Calculated properties

IrRe3N (space group P-6m2) was studied in r²SCAN, where its density equals 20.16 g/cc, its E_hull (compound itself excluded from the hull) equals 127 meV atom⁻¹, its atomization energy per atom equals 6.97 eV/atom and its N(EF) equals 0.54 per eV per atom.

Ti15Li13C135 (space group Cmmm) was studied in r²SCAN, where its density equals 2.63 g/cc, its E_hull (compound itself excluded from the hull) equals 37 meV atom⁻¹, its atomization energy per atom equals 7.02 eV/atom and its N(EF) equals 0.14 per eV per atom.